Simulation summary

HSE predicts that the (100) surface of MgPd7Sb2As2 (C2/m) (8.1 Å film) has a work function of 4.51 eV.

r²SCAN gives Nb substituting for Ta (next to 2 Ag, 7 Al, 3 Cu and 4 Ta) in Ta2AgCuAl2 (Pm) (1 in 12) a substitution energy of -0.19 eV.

EAM (force field) predicts that Pt<sub>3</sub>Fe<sub>2</sub>Mo (No. 123) has a volume of 13.8 Å³ per atom.

GGA-PBEsol gives the Pd<sub>3</sub>Co<sub>4</sub>(110) surface (No. 71) (10.5 Å film) a density of states within about 0.2 eV of the Fermi level of 1.008 states/eV per atom, a spin polarisation near the Fermi level of -63.60 % and a largest spin moment on one atom of 1.954 μB.

r²SCAN predicts that a neutral missing Al atom (next to 4 As) in Al<sub>4</sub>NAs<sub>3</sub> (No. 5) (48-atom cell, from the pure elements) (remark: doubtful: it includes the strain energy of another functional's geometry) has a defect formation energy of 2.97 eV.

HSE gives N substituting for P (site 3 of 3) in AlGa<sub>7</sub>P<sub>3</sub>As<sub>5</sub> (No. 8) (1 in 6) a computed widest gap near the Fermi level of 1.075 eV and a computed gap between filled and empty levels of 1.075 eV.

r²SCAN gives Nb substituting for Hf (site 1 of 2) in Hf4ZnC2Sb (P-6m2) (1 in 16) a substitution energy of 0.66 eV.

r²SCAN+SOC gives a neutral W-on-Ta antisite in TaNb2WSe8 (Pmm2) (48-atom cell) a density of states within about 0.4 eV of the Fermi level of 0.456 states/eV per atom.

HSE06+D3(BJ) predicts that Bi substituting for S in SnTaSSe<sub>3</sub> (No. 156) (1 in 4) has a density of states within about 0.4 eV of the Fermi level of 0.228 states/eV per atom.

HSE gives Ga<sub>2</sub>AlZn<sub>3</sub>Hf (No. 12) an energy of formation of -0.20 eV per atom.

SevenNet-l3i5 (machine-learned potential) predicts that a neutral C interstitial in TiPtSi (Pnma) (24-atom cell, from the pure elements) has a defect formation energy of 1.84 eV.

GGA-PBEsol predicts that Sb substituting for Pt in Pt<sub>2</sub>B (No. 194) (1 in 16) has a substitution energy of 0.94 eV.